First-principles data

Within r2SCAN meta-GGA, tetragonal GaFe (P4/mmm, no. 123) is found to have a net moment of 0.0 μB per atom.
Within r2SCAN meta-GGA, chalcopyrite SnMgAs2 (I-42d, no. 122) is found to have a density of 4.39 g/cm³ and an energy above competing phases of -40 meV/atom.
Cu3TaTe4 (P-43m) was studied in full matrix elements in PBEsol, on HSE06's bands, where its electron mobility from full matrix elements equals 58 cm²/(V s).
tetragonal Ga2Sc2La2O (I4/mmm, no. 139) was studied in Boltzmann equation in r²SCAN (remark: without scattering by electrons; metallic, and in good metals electrons carry most of the heat; the lattice part leaves out scattering by electrons, so may be too high), where its ratio of the best direction's lattice thermal conductivity to the worst's at 300 K by the Boltzmann equation in r2SCAN equals 2.34, its lattice thermal conductivity in its worst direction at 300 K by the Boltzmann equation in r2SCAN equals 3.64 W/(m K) and its mean lattice thermal conductivity in r2SCAN at 300 K equals 6.89 W/(m K).
CaAg2O4 (I41/a) was studied in r²SCAN+rVV10, where its shear modulus equals 50 GPa and its Young's modulus equals 132 GPa.
Within r²SCAN+rVV10, Ag2MgGeSe4 (I-4) is found to have a bulk modulus of 53 GPa.
Li2NiO3 (C2/m) (temperature: 600, carriers: holes, doping: 19) was studied in AMSET, without screening, in r²SCAN+U with spin-orbit coupling, where its mobility of holes at 600 K by AMSET equals 1 cm²/(V s), its Seebeck coefficient with 10¹⁹ holes per cm³ at 600 K by AMSET equals 546 μV/K and its peak power factor with holes at 600 K by AMSET equals 3.5 μW/(cm K²).
orthorhombic TaSbO4 (Pnna, no. 52) was studied in r²SCANh, where its energy of formation equals -2.4 eV per atom.
Within Boltzmann equation in r²SCAN+rVV10, rhombohedral InCdSbTe (R3m, no. 160) is found to have a share of the lattice thermal conductivity that is tunnelling between modes at 300 K by the Boltzmann equation in r2SCAN of 1.05 %, a ratio of the best direction's lattice thermal conductivity to the worst's at 300 K by the Boltzmann equation in r2SCAN of 1.05, a lattice thermal conductivity in its worst direction at 300 K by the Boltzmann equation in r2SCAN of 5.23 W/(m K), a mean width of the phonons, as a share of their frequency, at 300 K by the Boltzmann equation in r2SCAN of 1.88 % and a mean lattice thermal conductivity at 300 K by the Boltzmann equation in r2SCAN of 5.39 W/(m K).
Within r²SCAN+rVV10 with independent particles and HSE06's gap, chalcopyrite AlCuS2 is found to have a Abbe number of 17.5, a spread of the onset of absorption between polarisations of 0.16 eV, an electronic permittivity by independent particles of 5.66, a limiting solar efficiency of a film 500 nm thick of 1.8 % and an absorption coefficient at 589 nm of 0.00 per μm.
Within Boltzmann equation in the hybrid HSE06, tetragonal Ga2CuAsSe2 (I-4m2, no. 119) (temperature: 300) is found to have a mean lattice thermal conductivity at 300 K by the Boltzmann equation in HSE06 of 8.61 W/(m K), a lattice thermal conductivity in its worst direction at 300 K by the Boltzmann equation in HSE06 of 6.28 W/(m K), a ratio of the best direction's lattice thermal conductivity to the worst's at 300 K by the Boltzmann equation in HSE06 of 1.56, a mean width of the phonons, as a share of their frequency, at 300 K by the Boltzmann equation in HSE06 of 1.49 % and a share of the lattice thermal conductivity that is tunnelling between modes at 300 K by the Boltzmann equation in HSE06 of 1.09 %.
Within PBEsol, with the gap widened to HSE06's, orthorhombic GaYN2 (Pmc2_1, no. 26) is found to have an electronic permittivity with the gap widened to HSE06's of 5.9 and a static permittivity with the gap widened to HSE06's of 13.6.
orthorhombic RbSb (P2_12_12_1, no. 19) was studied in AMSET without the carriers' screening of phonons (r²SCAN's bands fitted to HSE06's, with spin-orbit coupling), where its share of polar phonons in the pure crystal's scattering of holes at 600 K equals 96 %, its ratio of the best axis's peak power factor with holes at 600 K by AMSET to the worst axis's at that doping equals 16.7, its peak power factor with holes at 600 K by AMSET along the best axis equals 11.5 μW/(cm K²), its conductivity with 10¹⁹ holes per cm³ at 600 K by AMSET equals 4 S/cm and its mobility with 10¹⁹ holes per cm³ at 600 K by AMSET equals 2 cm²/(V s).
Within r2SCAN meta-GGA, LaYMg6 (R-3m) is found to have a net moment of 0.0 μB per atom.
monoclinic Nd5AsS5 (C2/m, no. 12) was studied in r2SCAN meta-GGA, where its product of λ and the phonons' mean square energy equals 118 meV² and its logarithmic mean energy of the phonons that couple in r2SCAN, with any correction for spin-orbit coupling equals 16.4 meV.
hexagonal SnY3N2 (P6_3/mmc, no. 194) was studied in r2SCAN meta-GGA, where its energy of formation equals -1.5 eV per atom.
Within HSE06 hybrid DFT, monoclinic MnY4S7 (Cm, no. 8) is found to have a calculated band gap of 1.8 eV.
Within perturbation theory (r²SCAN), stannite-type GaZn2CuS4 is found to have an electronic permittivity, as AMSET was given it of 6.3.
Within DFT (PBEsol), Cr5Si (Cmmm) is found to have an energy of formation of -0.2 eV per atom.
Within HSE06 with spin-orbit coupling, triclinic ZnCu2SiTeSe3 (P1, no. 1) is found to have a band gap with spin-orbit coupling in HSE06 of 1.71 eV, a split-off energy of the valence edge in HSE06 of 0.370 eV, a spin splitting at the valence edge in HSE06 of 2 meV, a linear coefficient of the valence edge's spin splitting in HSE06 of 0.20 eV Å, a share of Rashba's pattern in the valence edge's spins in HSE06 of 47 % and a share of the valence edge's spins on one axis in HSE06 of 100 %.
Ba3Fe2Ge4O14 (C2) was studied in r²SCAN+U, where its bulk modulus equals 91 GPa.
Within perturbation theory (r²SCAN), rhombohedral PbSb2Te4 (R-3m, no. 166) (temperature: 600, bands: hse06, carriers: electrons, doping: 19) is found to have an electronic permittivity, as AMSET was given it of 31.2.
Within linear response in r²SCAN, Pd5P2 (C2/c) is found to have an electron-phonon coupling λ of 0.502.
Within r²SCAN+U, monoclinic Ni2Gd2O5 (Cc, no. 9) is found to have a density of 7.33 g/cm³ and an energy above competing phases of 122 meV/atom.